| formula | symmetry | case | method | remark | result | experiment |
|---|---|---|---|---|---|---|
| MgTe | R-3m | - | GW (G0W0 from r2SCAN) | - | computed band-gap energy 3.23 eV | MgTe (phase not stated): band gap = 3.49 eV |
| VNi₂Ga | I4/mmm, no. 139 | - | MS-B86bl | - | density of states within about 0.4 eV of the Fermi energy 0.853 states/eV per atom | - |
| Zr2Rh2Ag | P4/mbm | (100) surface, 7.5 Å film | SCAN+rVV10 | - | work function 3.75 eV | - |
| BaCaMn2O5 | P4/mmm | - | PBEsol | not the ground state | density of states within about 0.4 eV of the Fermi energy 0.283 states/eV per atom; spin polarization near the Fermi level 20.20 %; highest spin magnetic moment among all atomic sites 3.203 Bohr magnetons | - |
| HfTi₂Al₂ | - | (100)-cut slab, around 7 Å in thickness, indices relative to the ordered structure's axes, outermost Al exchanged for In | WC | - | density of states within about 0.2 eV of the Fermi energy 1.155 states/eV per atom | - |
| Co2V2O7 | C2/m | (010) surface, 8.5 Å film | r²SCAN | doubtful: the cell isn't fully relaxed | γ_surf 0.64 J m⁻² | - |
| HgPb2Br4 | C2/m | (001) surface, 7.2 Å film | SOGGA | doubtful: it includes the strain energy of another functional's geometry | γ_surf 0.15 J m⁻² | - |
| CsThS₂F | P2₁/m, no. 11 | - | PBEsol | - | bulk modulus 26 GPa | - |
| Ti₂TaCu₆ | P6/mmm, no. 191 | - | WC | - | density of states within about 0.4 eV of the Fermi energy 0.557 states/eV per atom | - |
| (110)-oriented Pu surface | Fddd, no. 70 | 10.3 Å slab | PBEsol+SOC | - | computed band-gap energy 0.00 eV | bulk Pu (γ, orthorhombic, Fddd): band gap = 0 eV (metallic, no gap) |
| In₃GaN₂As₂ | Amm2, no. 38 | - | PBEsol | - | density of states within about 0.4 eV of the Fermi energy 0.180 states/eV per atom | - |
| Ti₇Ni₃ | P6₃mc, no. 186 | - | EAM (force field) | - | lowest q = 0 optical phonon frequency ν_opt (minus sign if imaginary) 65.67 cm⁻¹ | - |
| 1T-NbTe2 | P-3m1 | Sn substituting for Te, 5.56% Sn | LDA | doubtful: the cells may differ in a second way, such as a distortion that only some of them made, so their differences needn't come from the stated change | density of states within about 0.4 eV of the Fermi energy 0.521 states/eV per atom | - |
| (100)-oriented Mo₂Sb₃ surface | C2/m, no. 12 | 17.8 Å slab | r2SCAN+SOC | - | work function 4.92 eV | - |
| (001)-oriented BaAg₂GeS₄ surface | I222, no. 23 | 4.0 Å slab | HSE06 | - | ionization potential (IP) 6.26 eV | - |
| (010)-oriented In₅NP₃As surface | Cm, no. 8 | 6.1 Å slab | PBEsol | - | computed smallest direct gap 0.976 eV | - |
| (110)-oriented MnRhSb surface | F4̄3m, no. 216 | 8.5 Å slab | WC | - | work function 4.46 eV | - |
| 1T-SiTe2 | P-3m1 | Cd substituting for Si, 1 in 9 | LDA (VWN) | doubtful | density of states within about 0.4 eV of the Fermi energy 0.451 states/eV per atom | - |
| Th₂NSbO | I4̄m2, no. 119 | - | LDA | doubtful | average electron effective mass 0.38 m0 | - |
| Rh₅SiGe₂ | Pmc2₁, no. 26 | - | HSE06 | - | density of states within about 0.4 eV of the Fermi energy 0.369 states/eV per atom; ΔH_mix relative to Rh₅Si₃ (Pbam) and Rh₅Ge₃ (Pbam) 13.30 meV per atom | - |
| Mn2CrGeN | I4/mcm | (100) surface, 7.8 Å film | PBEsol+DMFT | - | maximum dynamically screened moment of a d shell in the paramagnetic state 3.253 Bohr magnetons; highest instantaneous on-site magnetic moment of the d electrons 3.467 Bohr magnetons | - |
| (010)-oriented MgCd₃S₃Se surface | Cm, no. 8 | 4.1 Å slab | PBEsol | - | computed smallest direct gap 2.354 eV | - |
| Ag₃CuIn₈ | P422, no. 89 | neutral V_Ag defect (site 3 of 3), 24-atom supercell, referenced to the pure elements | MACE-MPA-0 (machine-learned potential) | - | E_form 0.41 eV | - |
| (010)-oriented InAlTe₃ surface | Cc, no. 9 | 6.4 Å slab | HSE06 | - | ionization potential (IP) 5.84 eV | - |